MgTiO3 in P-1, (100) facet, 5.0 Å thick layer by r2SCAN+rVV10 → EA 2.05 eV
DyNbO4 in C2/c, (010) facet, 10.9 Å thick layer by HSE (remark: doubtful: the k-points may have missed a band edge, or a crossing of bands) → EA 3.20 eV
ordered In0.5Al0.5Sb in R3m, (11-20) facet, 4.5 Å thick layer by PBEsol+D3 → EA 3.59 eV
HfSeTe in Pm, 2D form, N = 2 layers by HSE06+D3(BJ) (remark: doubtful) → EA 4.76 eV
In2Al3P3As2 in Imm2, (010) surface, 8.1 Å film by GGA-PBEsol → EA 4.29 eV
β-BiFeO3 in Pnma, (100) surface, 5.5 Å film by HSE (remark: not the ground state) → EA 3.51 eV
BiSbSeTe2, antimony-site tin in a sheet, substitution level 1/7 by GGA-PBEsol (remark: doubtful) → EA 4.87 eV
TeS2 in C2, sheet, 4 layers by sX-LDA → EA 4.14 eV
NaInSi2O6 pyroxene, (001) facet, 7.7 Å thick layer by r²SCAN → EA 4.18 eV
Si2Te2I in P-1, 2D form, N = 2 layers by mTASK → EA 2.59 eV
SnO in P212121, (010) facet, 10.9 Å thick layer by sX-LDA → EA 3.72 eV [expt.: SnO (P4/nmm): electron affinity 3.8 eV (printed film about 4 nm thick, UPS)]
Ag2HgI4 in I-42m, (101) facet, 5.7 Å thick layer by HSE → EA 3.60 eV